Mn cluster with 6 atoms on θ-TaN(0001), the next N sites being fully occupied by NH, no reaction with the surface by DFT-PBEsol (remark: the same calculation in r2SCAN+rVV10 missed its lab check; a larger cell may hold a lower, longer shape; rests on an intact structure that is metastable against reacting with the surface; its magnetic state differs between methods; an idealized termination) => energy of the heaped or upright form less the flat-lying form -3.77 eV